DFT results

1. cubic InP (space group F4̄3m, no. 216), substitutional Cu on the In site at the P-core 30° Shockley partial, Burgers vector 1/6⟨112⟩, line along ⟨110⟩, glide plane (111), core structure: glide set, with its core atoms paired along the line, one defect per 16.7 Å of line: dielectric-dependent r2SCAN hybrid on r2SCAN geometries (remark: the same calculation in r2SCAN missed its lab check in Si; includes the potential of a charged line, which depends on the cell) dislocation binding energy with the Fermi level at the middle of the band gap, positive if attractive, defect charge -2 in the bulk and -1 at the dislocation core 0.62 eV
2. AlN (space group P63mc), interstitial C at the threading screw (c-type) dislocation, Burgers vector [0001], line along [0001], lowest core structure found, one defect per 10.0 Å of line: r2SCAN (remark: this method missed its lab check in Si; the core shifts or is rebuilt, so it depends on the defects' spacing) binding energy to the dislocation in charge state 0 (positive = attractive) 5.88 eV, binding energy to the dislocation in charge state +2 (positive = attractive) 6.04 eV, binding energy to the dislocation in charge state +1 (positive = attractive) 5.86 eV, binding energy to the dislocation in charge state -1 (positive = attractive) 6.00 eV, binding energy to the dislocation in charge state -2 (positive = attractive) 6.71 eV